crystal, system, theory, remark, interlayer binding energy per unit area [meV/Å²], sliding barrier ΔE [meV per unit cell], interlayer sliding barrier per unit area [meV/Å²], peak interlayer shear stress τ_max [MPa]
R-type BN bilayer whose stacking order changes from Ab Bc to Ab Ca as one layer slides over the other, "sites labeled bottom to top, uppercase for anions and lowercase for cations", rev-vdW-DF2, not checked against measurements; sensitive to the choice of valence shells, 20.06, 4.18, 0.766, 263